The (100) face of Nb4FeP (space group P4/mcc) (outermost layer a half layer of P, subsurface Nb) was studied in r²SCAN, where its specific surface energy equals 2.15 J/m². Within r²SCAN, the (100) face of Co3ZnGa2 (space group P4/mmm) (outermost layer a half layer of ZnGa2, subsurface 3 Co) is found to have a specific surface energy of 2.18 J/m². The (100) face of Cu2CdSiTe2S2 (space group C2) (outermost layer a half layer of Cu, subsurface Te) was studied in r²SCAN, where its specific surface energy equals 0.27 J/m². Within r²SCAN, the (110) face of TbIr4B4 (space group P4_2/n) (outermost layer a half layer of Tb, subsurface B) is found to have a specific surface energy of 2.07 J/m². Within r²SCAN, the (010) face of SbO(SO4) (space group P-1) (outermost layer O, subsurface S and O) is found to have a specific surface energy of 0.13 J/m². The (103) face of Ba2LuO4 (space group I4/mmm) (outermost layer a half layer of O, subsurface Ba) was studied in r²SCAN, where its specific surface energy equals 0.61 J/m². The (100) face of Zr2Pd3Cu (space group P4mm) (outermost layer a half layer of ZrPd2, subsurface ZrPdCu) was studied in r²SCAN, where its specific surface energy equals 2.17 J/m². The (100) face of Gd2GeO5 (space group P2_1/c) (outermost layer 2 O, subsurface Gd) was studied in r²SCAN, where its specific surface energy equals 0.64 J/m². The (110) surface of Zr4RhIr (space group I422) (ending in half a plane of Zr over Zr) was studied in r²SCAN, where its specific surface energy equals 1.90 J/m². The (100) face of Na2Zn2Si2O7 (space group Ama2) (outermost layer a half layer of Na, subsurface O) was studied in r²SCAN, where its specific surface energy equals 0.71 J/m². Within r²SCAN+U, the (101) face of GdTi2O5 (space group Pbam) (outermost layer Ti, subsurface GdO2, pattern: 1 of 2 that end so) is found to have a specific surface energy of 1.18 J/m². The (111) surface of γ-Si3N4 (space group Fd-3m) (ending in half a plane of Si over Si and 4 N) was studied in r²SCAN, where its specific surface energy equals 3.89 J/m². In the lab, Si3N4 (phase not stated) shows a mean surface energy of 1.8 J/m² (clean powder). The (103) surface of PrNi2Ge2 (space group I4/mmm) (ending in Ni over Ge) was studied in r²SCAN, where its specific surface energy equals 1.15 J/m². Within r²SCAN, the (10-14) face of KLuS2 (space group R-3m) (outermost layer S, subsurface KLu) is found to have a specific surface energy of 0.45 J/m². The (100) face of BaSr2ZnO4 (space group Cmcm) (outermost layer BaSr2ZnO4, subsurface BaSr2ZnO4) was studied in r²SCAN, where its specific surface energy equals 1.13 J/m². The (100) face of Ba2TiS4 (space group Pnma) (outermost layer S (out of BaS), subsurface Ba (out of BaS), Ba, 2 S, S, Ti, Ti, S, 2 S, Ba, BaS, BaS and Ba) was studied in r²SCAN+rVV10, where its specific surface energy equals 0.67 J/m². Within r²SCAN, the (131) surface of GaSbO4 (space group Cmmm) (ending in O over O and GaSb) is found to have a specific surface energy of 1.47 J/m². The (100) face of Sc3AgZn2 (space group P4/mmm) (outermost layer a half layer of AgZn2, subsurface 3 Sc) was studied in r²SCAN, where its specific surface energy equals 1.58 J/m². The (211) face of Ca6Ag16N (space group Im-3m) (outermost layer a half layer of Ca2Ag2, subsurface 2 Ag) was studied in r²SCAN, where its specific surface energy equals 0.91 J/m². The (010) face of Mn3Fe4V6O24 (space group P-1) (outermost layer O (out of FeO3), subsurface FeO2 (out of FeO3) and V) was studied in r²SCAN+U, where its specific surface energy equals 0.62 J/m². The (110) face of La3TlC (space group Pm-3m) (outermost layer a half layer of La, subsurface LaTlC) was studied in r²SCAN, where its specific surface energy equals 0.79 J/m². Within r²SCAN+rVV10, the (100) face of Ba2GaSnAs (space group P2_1/m) (outermost layer As, subsurface Ba) is found to have a specific surface energy of 0.39 J/m². Within r²SCAN, the (010) surface of K4P2S6·4H2O (space group P21/c) (ending in K over KS) is found to have a specific surface energy of 0.27 J/m². The (110) face of Ca2Nb2O7 (space group Cmc2_1) (outermost layer CaO, subsurface O) was studied in r²SCAN, where its specific surface energy equals 1.08 J/m². The (10-11) face of Zr5Sn3P (space group P6_3/mcm) (outermost layer a half layer of Zr2P, subsurface ZrSn) was studied in r²SCAN, where its specific surface energy equals 1.62 J/m². Within r²SCAN, the (100) surface of Pd2TiIn (space group Fm-3m) (ending in half a plane of Pd over TiIn) is found to have a specific surface energy of 1.79 J/m². Within r²SCAN, the (010) face of NdP5 (space group P2_1/m) (outermost layer a half layer of NdP, subsurface P) is found to have a specific surface energy of 0.90 J/m². Within r²SCAN+rVV10, the (10-10) face of Tb6FeBi2 (space group P-62m) (outermost layer Tb, subsurface Bi and Tb) is found to have a specific surface energy of 1.04 J/m². Within r²SCAN+rVV10, the (001) face of Bi2InS4Cl (space group C2/m) (outermost layer a half layer of Cl, subsurface S) is found to have a specific surface energy of 0.40 J/m². Within r²SCAN, the (100) face of Ba2Si3O8 (space group P2_1/c) (outermost layer O, subsurface Ba) is found to have a specific surface energy of 0.79 J/m². Within r²SCAN, the (110) face of rock-salt TmAs (space group Fm-3m) (outermost layer TmAs, subsurface TmAs) is found to have a specific surface energy of 1.54 J/m². Within r²SCAN, the (010) face of CaNiIn2 (space group Cmcm) (outermost layer Ca, subsurface 2 In) is found to have a specific surface energy of 0.77 J/m².